Simulation summary

## Ti2Pd3 [C2/m, No. 12], In(Ti) defect, 1 in 12
SevenNet-l3i5 (machine-learned potential) results
energy of substitution: 0.16 eV

## LiCO2 [P21/c, No. 14], V(O)^0 defect (site 2 of 2), 32-atom cell
HSE results
remark: doubtful
calculated maximum gap around the Fermi energy: 2.977 eV

## V2WRh [P4/mmm, No. 123], Co(Rh) defect, 1 in 8
GGA-PBEsol results
DOS near E_F (about ±0.4 eV): 1.038 states/eV per atom
spin polarisation near the Fermi level: 1.28 %
net spin magnetization integrated over the cell: 1.545 Bohr magnetons
maximum spin magnetic moment on a single atom: 1.196 Bohr magnetons

## TaNb2W3 [P4/mmm, No. 123], (110) face, 4.5 Å film
HSE results
E_vac − E_F: 4.62 eV

## Ca3Sc2HfAs6 [C2/m], neutral As vacancy (site 2 of 2), 36-atom cell
r²SCAN results
avg. 1NN radial relaxation around the defect (+ outward, − inward): 0.215 Å
displacement d_max of the most displaced host atom: 0.333 Å

## Nb2AuC [R-3m, No. 166]
r²SCAN results
a-axis length: 3.165 Å
lattice constant c: 20.79 Å

## Al3P2As [Pm]
r2SCAN+D3(BJ)-ATM results
calculated maximum gap around the Fermi energy: 1.631 eV
calculated highest occupied to lowest unoccupied eigenvalue gap: 1.631 eV

## TiV6Mo5 [Cmmm, No. 65], (010) face, 12.9 Å film
HSEsol results
remark: doubtful: it includes the strain energy of another functional's geometry
surface energy γ: 3.10 J m⁻²

## CdIn2SnAs2P2 [Fmm2]
r²SCAN results
V/N: 27.0 Å3/atom

## Mn8Si [I4/mmm, No. 139], V(Mn)^0 defect (next to 10 Mn and 2 Si), 27-atom cell, Mn-rich
r²SCAN results
remark: doubtful: the cells may be in different spin or electronic states, so their differences needn't come from the stated change
defect formation energy: -5.04 eV

## Ni2ZrGe2 [I4/mmm, No. 139], Si(Ge) defect, 1 in 10
GGA-PBEsol results
DOS near E_F (about ±0.4 eV): 0.651 states/eV per atom

## MgYCu2 [Fm-3m], (110) surface, 7.0 Å film
GGA-PBEsol results
E_vac − E_F: 3.25 eV

## Hf2Zr2Al3 [Cmmm, No. 65], C(i)^0 defect, 28-atom cell, from the pure elements
LDA results
remark: doubtful: it includes the strain energy of another functional's geometry
defect formation energy: 0.91 eV

## NaZr2AsTe2 [R-3m], (11-20) surface, 5.9 Å film
r²SCAN results
DOS near E_F (about ±0.2 eV): 0.351 states/eV per atom

## Cu2Al4AsPSe4 [C222, No. 21]
HSE results
electron effective mass: 0.26 m_0

## Ag2B2S3Se [C2, No. 5], As(S) defect (site 2 of 2), 1 in 12
HSE results
calculated maximum gap around the Fermi energy: 1.312 eV
calculated highest occupied to lowest unoccupied eigenvalue gap: 0.773 eV
net spin magnetization integrated over the cell: 1 Bohr magnetons
maximum spin magnetic moment on a single atom: 0.308 Bohr magnetons

## ScZr5N6 [C2/m, No. 12], (010) face, 14.5 Å film
r2SCAN+D3(BJ) results
remark: doubtful
DOS near E_F (about ±0.2 eV): 0.333 states/eV per atom

## Ti3Ru2Pt [P4/mmm, No. 123], (110) face, 4.4 Å film
r²SCAN results
average nearest-neighbor distance: 2.493 Å
slab thickness between the outermost nuclei: 2.185 Å
minimum interatomic distance: 2.458 Å

## V2Sn3Se10 [C2/m, No. 12], sheet, 2 layers
rVV10 results
calculated E_g: 0.00 eV

## TaW6 [R-3, No. 148]
HSE results
calculated E_g: 0.00 eV

## Pd6SnSb2 [P-62m], (10-10) surface, 6.4 Å film
MS-PBEl results
E_vac − E_F: 4.40 eV

## Y4Ir2Pd [R-3m, No. 166], Zr(Y) defect (7-fold site), 1 in 16
PET-OMat-S (machine-learned potential) results
energy of substitution: 0.28 eV

## Pb3SnSe4 [I4/mmm, No. 139], (100) face, 15.2 Å film
LDA results
CBM depth below vacuum: 4.15 eV

## BaVO3Cl [Pnma, No. 62], S(O) defect (2-fold site), 1 in 24
vdW-DF-C09 results
calculated maximum gap around the Fermi energy: 1.632 eV
calculated highest occupied to lowest unoccupied eigenvalue gap: 1.632 eV